## CsLiSnBr6 (P312)
r2SCAN+rVV10 results
m* of holes parallel to the (001) plane: 2.9 m_0

## La₅NiGe₂ (No. 55)
r²SCAN results
ΔH_f: -0.66 eV/atom

## RhAu2Zn4 (I4/mmm)
r²SCAN results
N_4d(E_F) of Rh in states/(eV·Rh atom): 0.56
N_5d(E_F) of Au in states/(eV·Au atom): 0.075
N_3d(E_F) of Zn in states/(eV·Zn atom): 0.010

## ScZr₂Zn₂ (No. 63)
r²SCAN results
average Sc Bader charge: 1.38 e
average Zr Bader charge: 0.54 e
average Zn Bader charge: -1.23 e